Computed values

Crystal  Space group  System  Theory  Result
TaVO$_{5}$(100) surface  Pmn2$_{1}$  3.8 Å thin film  PET-OMAD-S (machine-learned potential)  γ$_{surf}$ 0.52 J/m²
Hf2TiZrO8  P-42m  -  HSE06  calculated band gap 5.12 eV